{"compound": "single O vacancy near where noncrystalline Al2O3 meets the (11-20) face of ZnO", "system": "site in the amorphous Al2O3 film, 3.5 Å off interface 2, CN = 3 (Al)", "method": "DFT-HSE06", "remark": "one site in one model; one charge is only metastable; a nearby site is lower; a lower state of another sort isn't counted; not converged with the cell's size; a lower structure may be missing; this method missed its lab check; includes rebonding", "vertical level above valence band of ZnO (charge +1 to +2) [eV]": 0.71, "relaxation energy after the vertical transition (charge +1 to +2) [eV]": 2.17, "mass-weighted displacement ΔQ between the charge states (+2/+1) [amu^½ Å]": 7.5}